With r²SCAN, we obtain for ZrZnGe2 (space group P4/mmm) a formation energy per atom of -0.3 eV per atom.